Calculated properties

| crystal | symmetry | functional | result | lab value |
|---|---|---|---|---|
| NiRhP | P4/nmm | r2SCAN | bare conduction-electron plasma energy E$_{p}$ 3.19 eV; solar absorptance at zero transmittance 49 %; VLT (10 nm film) 21 %; mean imaginary part of the interband dielectric function from 800 to 2500 nm 20 | - |
| NiAl6Ge2 | P-62m | r2SCAN | small-sphere absorption in water over the 400–700 nm range 7.0 μm²/μm³; small-sphere absorption in water over the 700–1350 nm range 3.0 μm²/μm³ | - |
| Na$_{2}$CaP$_{2}$O$_{7}$ | P$\bar{1}$ | r2SCAN | energy offset between the first and second valence bands 0.00 eV | - |
| 1T-ZrS2 | P-3m1 | r2SCAN | band gap E$_{g}$ neglecting spin-orbit coupling (r2SCAN) 1.18 eV | band gap = 1.82 eV |
| C$_{16}$H$_{13}$Br$_{2}$NO | P2$_{1}$/m | r²SCAN+rVV10 | ΔH$_{f}$ -0.06 eV atom⁻¹ | - |
| La$_{2}$MgMnO$_{6}$ | R$\bar{3}$ | GW (G0W0 from r²SCAN) | calculated smallest direct gap 4.39 eV; calculated E$_{gap}$ with SO coupling 4.33 eV; QP renormalization factor Z$_{VBM}$ 0.73; spectral weight of the quasiparticle peak at the CBM 0.72 | - |
| Sn2Ge2O7 | P-1 | r2SCAN | G 41.1 GPa; Young's modulus 106 GPa; Poisson ratio 0.29; mass per unit volume 5.48 g/cm^3; inverse volume compressibility 82.4 GPa; universal anisotropy index A^U 0.89 | - |
| YHf$_{3}$F$_{15}$ | P$\bar{1}$ | r2SCAN | convex hull distance ΔE$_{hull}$ 0.0 meV/atom; cohesive energy per atom 6.08 eV atom⁻¹; mass per unit volume 6.10 g/cm^3; formation energy with SOC -4.160 eV atom⁻¹ | - |
| C$_{6}$H$_{11}$ClNO$_{2}$Rh | P$\bar{1}$ | r²SCAN+rVV10 | average Bader volume of N 9.2 Å³; average Bader volume of H 6.5 Å³; average Bader volume of Rh 18.8 Å³; average Bader volume of C 9.3 Å³; average Bader volume of O 19.9 Å³; average Bader volume of Cl 32.0 Å³ | - |
| MoAlSb | I4mm | r2SCAN | main component V$_{zz}$ of the EFG tensor at Mo -4.85 ×10²¹ V/m²; η of the EFG at Mo 0.00; magnitude of the Mo quadrupole coupling constant 2.58 MHz; highest Mo NQR frequency 0.774 MHz; main component V$_{zz}$ of the EFG tensor at Al -0.62 ×10²¹ V/m²; η of the EFG at Al 0.00 | - |
| Ca$_{2}$RhGe | Amm2 | r2SCAN | small-sphere absorption in water over the 400–700 nm range 23 μm²/μm³; small-sphere absorption in water over the 700–1350 nm range 5.0 μm²/μm³ | - |
| CrCo3Ir12 | P4/mmm | r2SCAN | shortest Co–Ir distance 2.64 Å; shortest Cr–Ir distance 2.68 Å; first-neighbor distance r(Ir–Ir) 2.68 Å | - |
| In2SnBi2 | C2/m | r²SCAN+rVV10 | 5s orbital population per In atom (occupied states) 1.5; In 5s-band center vs. E$_{F}$ (occupied states) -4.58 eV; 5p orbital population per In atom (occupied states) 1.6; 5s orbital population per Sn atom (occupied states) 1.7; Sn 5s-band center vs. E$_{F}$ (occupied states) -6.56 eV; 5p orbital population per Sn atom (occupied states) 2.3 | - |
| GdY$_{3}$S$_{6}$ | P2$_{1}$/m | r2SCAN | 5d orbital population per Gd atom (occupied states) 1.7; 4f orbital population per Gd atom (occupied states) 7.1; band center ε_4f − E$_{VBM}$ of occupied Gd states -4.78 eV; 4d orbital population per Y atom (occupied states) 1.7; 3p orbital population per S atom (occupied states) 4.8; band center ε_3p − E$_{VBM}$ of occupied S states -2.17 eV | - |
| HfZrPd2Cu2Al2 | P-4m2 | r2SCAN | ΔH$_{f}$ -0.61 eV atom⁻¹ | - |
| Pd6SnBi2 | I4mm | r2SCAN | 6s orbital population per Bi atom (occupied states) 1.8; Bi 6s-band center vs. E$_{F}$ (occupied states) -11.10 eV; 6p orbital population per Bi atom (occupied states) 3.1; Bi 6p-band center vs. E$_{F}$ (occupied states) -3.20 eV | - |
| Sr$_{2}$AgBr$_{5}$ | C2/c | r²SCAN+rVV10 | convex hull distance ΔE$_{hull}$ 0.0 meV/atom; cohesive energy per atom 3.74 eV atom⁻¹; mass per unit volume 4.84 g/cm^3 | - |
| Mg$_{3}$In$_{2}$S$_{6}$ | P3m1 | r²SCAN+rVV10 | 5s orbital population per In atom (occupied states) 0.9; band center ε_5s − E$_{VBM}$ of occupied In states -6.21 eV; 5p orbital population per In atom (occupied states) 1.5; 3p orbital population per S atom (occupied states) 5.1; band center ε_3p − E$_{VBM}$ of occupied S states -1.95 eV | - |
| CaTh(PO$_{4}$)$_{2}$ | P$\bar{1}$ | r2SCAN | mean atomic volume 12.0 A^3/atom | - |
| CaPtGa | P$\bar{6}$2m | r2SCAN | ΔH$_{f}$ -0.93 eV atom⁻¹ | - |
| Sr$_{2}$Ir$_{4}$GeAs$_{3}$ | P$\bar{4}$m2 | r2SCAN | reflectance at a wavelength of 450 nm 42 %; reflectance at a wavelength of 550 nm 47 %; reflectance at a wavelength of 633 nm 52 %; reflectance at a wavelength of 650 nm 53 % | - |
| Y$_{4}$PdO$_{7}$ | P$\bar{1}$ | HSE06 | calculated smallest direct gap 3.02 eV; calculated E$_{gap}$ with SO coupling 2.95 eV | - |
| Mg2Ni3Al | R-3m | r2SCAN | small-sphere absorption in water over the 400–700 nm range 21 μm²/μm³; small-sphere absorption in water over the 700–1350 nm range 4.0 μm²/μm³ | - |
| Ta$_{8}$Nb$_{3}$W$_{2}$ | P$\bar{1}$ | r2SCAN | main component V$_{zz}$ of the EFG tensor at W -2.91 ×10²¹ V/m²; η of the EFG at W 0.61 | - |
| La$_{2}$SnO$_{2}$ | I4/mmm | r2SCAN | DOS at the Fermi level 0.31 per eV per atom | - |
| AgCuPtO$_{4}$ | C2/m | r2SCAN | G 36.7 GPa; Young's modulus 101 GPa; Poisson ratio 0.38; mass per unit volume 8.50 g/cm^3; inverse volume compressibility 141 GPa; universal anisotropy index A^U 1.5 | - |
| HgCrPoO$_{6}$ | C2/c | r2SCAN | shortest Cr–O distance 1.65 Å; shortest Hg–O distance 1.99 Å; shortest Po–O distance 2.08 Å | - |
| MgMn2Ge4O12 | C2 | r²SCAN+U | electron effective mass along [100] 0.73 m₀; effective electron mass in the b direction 0.93 m₀ | - |
| Fe$_{4}$O$_{2}$(O$_{3}$)(AsO$_{4}$)$_{3}$(O$_{2}$)$_{2}$ | Cmm2 | HSE06 | maximum absolute local magnetic moment on Fe (atomic-sphere integration) 3.88 μB; maximum absolute local magnetic moment on O (atomic-sphere integration) 0.59 μB | - |
| YIrSi$_{3}$ | I4mm | r2SCAN | (ρλ)_max (worst transport axis) 21.3 ×10⁻¹⁶ Ω m² | - |
| CaMn$_{2}$O$_{2}$(PO$_{4}$)$_{2}$ | Fddd | HSE06 | calculated smallest direct gap 1.57 eV | - |
| Na2CuCoF6 | P21/c | r²SCAN+U | magnitude of the Cu quadrupole coupling constant 122 MHz; highest Cu NQR frequency 68.7 MHz; main component V$_{zz}$ of the EFG tensor at Co 9.39 ×10²¹ V/m²; η of the EFG at Co 0.48; magnitude of the Co quadrupole coupling constant 95.4 MHz; highest Co NQR frequency 20.0 MHz | - |